Pt2In3 [C2/m] by HSE06 -> calculated bandgap energy 0.00 eV